At the DFT (r2SCAN) level, orthorhombic VBaO$_3$ [Cmmm, no. 65] shows a volumetric mass density of 6.500 g/cc, a mean nearest-neighbour distance of 2.123 Å, a lattice parameter a of 5.551 Å, a cell parameter along the b axis of 5.552 Å, a lattice constant c of 3.917 Å and a mean bond length between the Ba site and its 8 nearest neighbours of 2.773 Å.
At the DFT (r2SCAN) level, V5InC2 [Immm] shows a volumetric mass density of 6.796 g/cc, a mean nearest-neighbour distance of 2.183 Å, a lattice parameter a of 3.103 Å, a cell parameter along the b axis of 5.559 Å, a lattice constant c of 11.15 Å and a mean bond length between the In site and its 12 nearest neighbours of 2.823 Å.
At the DFT-PBEsol level, rhombohedral WLi$_3$O$_3$H$_3$ [R3, no. 146] shows a volumetric mass density of 4.282 g/cc, a mean nearest-neighbour distance of 1.882 Å, a lattice parameter a of 5.151 Å, a lattice constant c of 12.94 Å and a mean bond length between the W site and its 6 nearest neighbours of 1.832 Å.
According to DFT-PBEsol, hexagonal Cu$_6$GdLaCa [P6$_3$/mmc, no. 194] has a volumetric mass density of 7.056 g/cc, a mean nearest-neighbour distance of 2.627 Å, a lattice parameter a of 7.306 Å and a lattice constant c of 7.306 Å.
According to DFT-PBEsol, monoclinic AgPt$_2$Ir$_3$ [Cm, no. 8] has a volumetric mass density of 20.22 g/cc, a mean nearest-neighbour distance of 2.699 Å, a lattice parameter a of 14.35 Å, a cell parameter along the b axis of 2.732 Å, a lattice constant c of 4.770 Å and a cell angle beta (conventional cell) of 109.3 deg.
At the hybrid DFT (HSE06) level, Pb2HFBr2 [P-4m2] shows a volumetric mass density of 7.145 g/cc, a mean nearest-neighbour distance of 2.733 Å, a lattice parameter a of 4.124 Å, a lattice constant c of 8.122 Å and a mean bond length between the Pb site and its 4 nearest neighbours of 2.504 Å.
At the hybrid DFT (HSE06) level, tetragonal Rb$_2$SCl$_4$ [I4/mmm, no. 139] shows a volumetric mass density of 2.420 g/cc, a mean nearest-neighbour distance of 2.647 Å, a lattice parameter a of 7.302 Å, a lattice constant c of 8.873 Å and an average distance from the Cl site to its first coordination shell of 2.341 Å.
At the r2SCAN+rVV10 level, rhombohedral Ti$_3$S$_5$Se [R3, no. 146] shows a volumetric mass density of 3.575 g/cc, a mean nearest-neighbour distance of 2.431 Å, a lattice parameter a of 5.946 Å, a lattice constant c of 17.42 Å and a mean bond length between the Ti site and its 6 nearest neighbours of 2.442 Å.
According to DFT (r2SCAN), ZrAuIn [P-42m] has a volumetric mass density of 9.572 g/cc, a mean nearest-neighbour distance of 2.819 Å, a lattice parameter a of 6.585 Å and a lattice constant c of 6.450 Å.
At the DFT (r2SCAN) level, SiSn [Fm-3m] shows a volumetric mass density of 5.495 g/cc, a mean nearest-neighbour distance of 2.810 Å, a lattice parameter a of 5.619 Å and a minimum pair distance r$_{min}$ around Sn sites of 2.810 Å.
According to DFT (r2SCAN), trigonal Sn$_2$NiCo$_6$Si$_2$ [P3m1, no. 156] has a volumetric mass density of 8.372 g/cc, a mean nearest-neighbour distance of 2.381 Å, a lattice parameter a of 3.965 Å, a lattice constant c of 10.28 Å and an average distance from the Sn site to its first coordination shell of 2.664 Å.
At the r2SCAN+D3(BJ) level, monoclinic ZrSeS$_4$ [P2/m, no. 10] shows a volumetric mass density of 3.740 g/cc, a mean nearest-neighbour distance of 2.515 Å, a lattice parameter a of 5.788 Å, a cell parameter along the b axis of 3.618 Å, a lattice constant c of 6.328 Å and a cell angle beta (conventional cell) of 90.12 deg.
According to DFT (r2SCAN), hexagonal Zn$_2$CuGe [P6$_3$/mmc, no. 194] has a volumetric mass density of 7.335 g/cc, a mean nearest-neighbour distance of 2.489 Å, a lattice parameter a of 4.181 Å, a lattice constant c of 7.982 Å and a mean bond length between the Cu site and its 11 nearest neighbours of 2.654 Å.
At the DFT (r2SCAN) level, tetragonal ordered Mg$_{0.4}$Hg$_{0.6}$Se [I-4m2, no. 119] shows a volumetric mass density of 6.154 g/cc, a mean nearest-neighbour distance of 2.615 Å, a lattice parameter a of 4.329 Å, a lattice constant c of 30.09 Å and a mean bond length between the Se site and its 4 nearest neighbours of 2.637 Å.
According to DFT (r2SCAN), monoclinic ordered In$_{0.75}$Al$_{0.25}$P$_{0.5}$Sb$_{0.5}$ [Cm, no. 8] has a volumetric mass density of 4.920 g/cc, a mean nearest-neighbour distance of 2.530 Å, a lattice parameter a of 12.16 Å, a cell parameter along the b axis of 8.657 Å, a lattice constant c of 8.684 Å and a cell angle beta (conventional cell) of 90.48 deg.
According to DFT (r2SCAN), monoclinic Pt$_2$TaS$_4$Te$_2$ [C2/m, no. 12] has a volumetric mass density of 7.398 g/cc, a mean nearest-neighbour distance of 2.481 Å, a lattice parameter a of 18.68 Å, a cell parameter along the b axis of 3.619 Å, a lattice constant c of 6.396 Å and a cell angle beta (conventional cell) of 97.65 deg.